Compound; Symmetry; Functional; Result
AlB4Ga3O16Sn4; P-1; r²SCAN; "density 4.90 g/cm³; energy above competing phases 41 meV/atom; cohesive energy 5.57 eV/atom"
Li5N2Na; P6/mmm; r²SCAN; "quadrupole resonance frequency of ⁷Li 0.340 MHz; quadrupole coupling of ⁷Li 0.679 MHz"
Cu2LuS4Y; P3m1; r²SCAN; volume 19.8 Å³/atom
anti-NiAs-type HMo; -; r²SCAN; spin polarisation of the current, negative for the minority spin 0.0 %